Calculated properties

Cl-terminated α-cristobalite SiO2(101) (4.9 Cl/nm²), reaction Cl* + SiMe3(NMe2) → NMe2* + SiMe3Cl (SiMe3(NMe2) = (dimethylamino)trimethylsilane), 1.63 nm² surface unit cell, gas-phase pressure of 10 Pa by transition-state theory on HSE06-D3(BJ)//r2SCAN+rVV10 (remark: r2SCAN+rVV10 missed its lab check on sticking probabilities) → Arrhenius activation energy of the reaction from the adsorbed state (250 °C) 1.76 eV, log10 of the rate constant of the reaction from the adsorbed state in s⁻¹ (250 °C) -7.8, log10 of the reverse rate constant in s⁻¹ (250 °C) -9.2, log10 of the reaction probability per collision (250 °C) -20.7
clean (110) surface of tungsten, reaction [C6H4N3]H* + HfCp(NMe2)3 → [C6H4N3]Hf(C5H5)(NMe2)2* + HNMe2 (HfCp(NMe2)3 = (cyclopentadienyl)tris(dimethylamido)hafnium) at a full inhibitor layer of benzotriazole (bound by benzotriazole → C6H5N3*; 2.0 per nm²), 1.48 nm² surface unit cell, gas-phase pressure of 10 Pa by transition-state theory on rev-vdW-DF2//r2SCAN+rVV10 (remark: not checked against measurements; a spectator ligand has slipped on or left its metal; from a constrained structure, not a true saddle; with estimated vibrations) → Arrhenius activation energy of the reaction from the adsorbed state (250 °C) 1.08 eV, log10 of the rate constant of the reaction from the adsorbed state in s⁻¹ (250 °C) -2.2, log10 of the reaction probability per collision (250 °C) -12.4
clean (0001) surface of ruthenium, reaction AlMe3 → AlMe2* + Me* (AlMe3 = trimethylaluminium) at a full inhibitor layer of acetic acid (bound by AcOH → C2H3O2* + ½ H2; 7.6 per nm²), less one molecule per cell,, 1.57 nm² surface unit cell, gas-phase pressure of 10 Pa by transition-state theory on optB88-vdW//r2SCAN+rVV10 (remark: not checked against measurements; from a constrained structure, not a true saddle; the top may be a constrained point on the way into the layer; with estimated vibrations) → Arrhenius activation energy of the reaction from the adsorbed state (250 °C) 0.46 eV, log10 of the rate constant of the reaction from the adsorbed state in s⁻¹ (250 °C) 8.7, log10 of the reverse rate constant in s⁻¹ (250 °C) 1.4, log10 of the forward rate per site in s⁻¹, ignoring the reverse reaction (250 °C) 2.1
amorphous HfO2 with 6.7 OH/nm², reaction O-H* + HfCp(NMe2)3 → O-Hf(C5H5)(NMe2)2* + HNMe2 (HfCp(NMe2)3 = (cyclopentadienyl)tris(dimethylamido)hafnium) at a full inhibitor layer of butylphosphonic acid (bound by BuPO3H2 + OH* → PC4H10O3* + H2O; 3.3 per nm²), less one molecule per cell,, 1.19 nm² surface unit cell, gas-phase pressure of 10 Pa by transition-state theory on optB88-vdW//r2SCAN+rVV10 (remark: not checked against measurements; from a constrained structure, not a true saddle; one patch of a glass that a learned potential made; with estimated vibrations) → Arrhenius activation energy of the reaction from the adsorbed state (250 °C) 0.20 eV, log10 of the rate constant of the reaction from the adsorbed state in s⁻¹ (250 °C) 6.2, log10 of the reverse rate constant in s⁻¹ (250 °C) 12.4, log10 of the reaction probability per collision (250 °C) -0.2
clean (110) surface of molybdenum, reaction MoO2Cl2 → MoOCl2* + O* at a full inhibitor layer of phenol (bound by phenol → C6H5O* + ½ H2; 2.6 per nm²), 1.54 nm² surface unit cell, gas-phase pressure of 10 Pa by transition-state theory on r2SCAN+rVV10 (remark: not checked against measurements; from a constrained structure, not a true saddle; with estimated vibrations) → Arrhenius activation energy of the reaction from the adsorbed state (400 °C) 0.24 eV, log10 of the prefactor of the reaction from the adsorbed state in s⁻¹ (400 °C) 13.2, log10 of the rate constant of the reaction from the adsorbed state in s⁻¹ (400 °C) 11.4, log10 of the reverse rate constant in s⁻¹ (400 °C) 7.8, log10 of the forward rate per site in s⁻¹, ignoring the reverse reaction (400 °C) 4.0
m-ZrO2(-111) hydroxylated with 4.5 bridging OH nm⁻², reaction Hf(NO3)4 → Hf(NO3)3* + NO3*, 1.33 nm² surface unit cell, gas-phase pressure of 10 Pa by transition-state theory on HSE06-D3(BJ)//r2SCAN+rVV10 (remark: r2SCAN+rVV10 missed its lab check on sticking probabilities; a higher saddle may lie on the way; includes a rearrangement of the surface; the adsorbed molecule has a nearly broken bond) → Arrhenius activation energy of the reaction from the adsorbed state (250 °C) 0.68 eV, log10 of the rate constant of the reaction from the adsorbed state in s⁻¹ (250 °C) 7.3, log10 of the forward rate per site in s⁻¹, ignoring the reverse reaction (250 °C) 4.0
bare TiN(100) surface, reaction HfCl4 → HfCl3* + Cl* at a full inhibitor layer of ethanol (bound by EtOH → C2H5O* + ½ H2; 6.7 per nm²), 1.78 nm² surface unit cell, gas-phase pressure of 10 Pa by transition-state theory on r2SCAN+rVV10 (remark: not checked against measurements; from a constrained structure, not a true saddle; the top may be a constrained point on the way into the layer; with estimated vibrations) → Arrhenius activation energy of the reaction from the adsorbed state (250 °C) 0.97 eV, log10 of the prefactor of the reaction from the adsorbed state in s⁻¹ (250 °C) 12.7, log10 of the rate constant of the reaction from the adsorbed state in s⁻¹ (250 °C) 3.3, log10 of the reverse rate constant in s⁻¹ (250 °C) -2.7, log10 of the reaction probability per collision (250 °C) -10.6
amorphous TiO2 with 4.1 OH per nm², reaction O-H* + RuCp2 → O-Ru(C5H5)* + CpH (RuCp2 = bis(cyclopentadienyl)ruthenium), 1.46 nm² cell, gas at 10 Pa by transition-state theory on optB88-vdW//r2SCAN+rVV10 (remark: r2SCAN+rVV10 missed its lab check on sticking probabilities; one patch of a glass that a learned potential made) → Arrhenius activation energy of the reaction from the adsorbed state (250 °C) 1.44 eV, log10 of the rate constant of the reaction from the adsorbed state in s⁻¹ (250 °C) -2.3, log10 of the reverse rate constant in s⁻¹ (250 °C) 12.5, log10 of the reaction probability per collision (250 °C) -8.3
bare Cu(111), reaction Mo(MeCp)(CO)2(NO) → O* + C8H7MoNO2* (Mo(MeCp)(CO)2(NO) = dicarbonyl(methylcyclopentadienyl)(nitrosyl)molybdenum), 0.88 nm² cell, gas at 10 Pa by transition-state theory on optB88-vdW//r2SCAN+rVV10 (remark: r2SCAN+rVV10 missed its lab check on sticking probabilities; with estimated vibrations) → Arrhenius activation energy of the reaction from the adsorbed state (250 °C) 0.75 eV, log10 of the rate constant of the reaction from the adsorbed state in s⁻¹ (250 °C) 5.2, log10 of the reverse rate constant in s⁻¹ (250 °C) -3.1, log10 of the reaction probability per collision (250 °C) -5.9
a-Si3N4 surface bearing 4.3 NH2 groups and 4.3 NH groups per nm², reaction N-H* + Ru(cymene)(chd) → N-Ru(cymene)(chd·H)* (Ru(cymene)(chd) = (1,3-cyclohexadiene)(p-cymene)ruthenium) at a full inhibitor layer of acetic acid (bound by AcOH + NH2* → C2H3O2* + NH3; 4.3 per nm²), 1.16 nm² surface unit cell, gas-phase pressure of 10 Pa by transition-state theory on HSE06-D3(BJ)//r2SCAN+rVV10 (remark: not checked against measurements; a spectator ligand has slipped on or left its metal; its edge-sharing tetrahedra may be unusually reactive; one patch of a glass that a learned potential made; the slab has a lower form; with estimated vibrations) → Arrhenius activation energy of the reaction from the adsorbed state (250 °C) 3.11 eV, log10 of the rate constant of the reaction from the adsorbed state in s⁻¹ (250 °C) -15.7, log10 of the reverse rate constant in s⁻¹ (250 °C) 5.0, log10 of the forward rate per site in s⁻¹, ignoring the reverse reaction (250 °C) -22.1
amorphous Ta2O5 with 4.7 OH/nm², reaction MoCl5 → MoCl4* + Cl* at a full inhibitor layer of (dimethylamino)trimethylsilane (bound by SiMe3(NMe2) + H* → SiC3H9* + C2H7N; 3.9 per nm²), less one molecule per cell,, 1.27 nm² surface unit cell, gas-phase pressure of 10 Pa by transition-state theory on r2SCAN+rVV10 (remark: not checked against measurements; a higher saddle may lie on the way; an unconfirmed saddle; one patch of a glass that a learned potential made; the slab has a lower form; with estimated vibrations) → Arrhenius activation energy of the reaction from the adsorbed state (400 °C) 0.69 eV, log10 of the prefactor of the reaction from the adsorbed state in s⁻¹ (400 °C) 12.8, log10 of the rate constant of the reaction from the adsorbed state in s⁻¹ (400 °C) 7.7, log10 of the forward rate per site in s⁻¹, ignoring the reverse reaction (400 °C) -1.9
AlN(0001) fully covered by NH2 and NH3 in a 3:1 ratio, one per top Al site, reaction N-H* + MoO2Cl2 → N-MoO2Cl* + HCl, 1.00 nm² surface unit cell, gas-phase pressure of 10 Pa by transition-state theory on optB88-vdW//r2SCAN+rVV10 (remark: r2SCAN+rVV10 missed its lab check on sticking probabilities; a higher saddle may lie on the way; a lower path may exist; includes a surface proton's move; other bonds change too; the polar slab has an unscreened field; the saddle may be that of another motion) → Arrhenius activation energy of the reaction from the adsorbed state (250 °C) 0.67 eV, log10 of the rate constant of the reaction from the adsorbed state in s⁻¹ (250 °C) 6.9